Calculated properties

HfSiC2 (P3m1, no. 156), (11-20)-oriented surface, d_slab = 6.6 Å; DFT-PBE; calculated minimum direct band gap 1.038 eV
W2Mo2Se6TeS, sheet; optB86b-vdW (remark: doubtful); ionization potential (IP) 5.4 eV
hexagonal cadmium telluride, (10-10)-oriented surface, d_slab = 11.9 Å; HSE06@PBE; electron affinity χ 3.7 eV; vs expt.: CdTe (zinc blende, F-43m): electron affinity 4.3 eV
cubic barium chloride, (111)-oriented surface, d_slab = 12.8 Å; DFT (LDA); ionization potential (IP) 7.3 eV
Zn3STe2 (P3m1, no. 156); DFT-PBEsol; average volume per atom 25 Å3/atom
Pt3In2 (P63/mmc), (0001) surface, 20.6 Å film; DFT-PBE; workfunction 4.8 eV
6R-calcium disilicide (R-3m, no. 166), (11-20)-oriented surface, d_slab = 5.8 Å; DFT-PBEsol; mean distance to the closest neighbouring atom 2.546 Å; film thickness measured between the outermost atomic centers 4.279 Å; shortest interatomic distance 2.338 Å
HfZrVSe6 (hafnium zirconium vanadium selenide) (P3m1, no. 156), two-dimensional structure, 2-layer slab; DFT (LDA); net magnetic moment μ 0.2 μ_B/atom
HfZrCN (P3m1), S substituting for N, 1 in 9; DFT (LDA); density of states within about 0.4 eV of the Fermi energy 0.314 states/eV per atom
LiBC5, (010)-oriented film, t_film ≈ 12 Å, surface ∥ parent {10-10}_hex, Ge replacing the outermost C; DFT (LDA); workfunction 3.8 eV
LiCuO (lithium copper oxide) (I4/mmm, no. 139), Zn-on-Li substitution, 1-in-12 replacement; PET-MAD-S 1.6 (machine-learned potential); energy of substitution 2.2 eV
Li-Pt-Sn compound LiPt2Sn (P63/mmc, no. 194), In-on-Li substitution, 1-in-8 replacement; SCAN; density of states within about 0.4 eV of the Fermi energy 0.396 states/eV per atom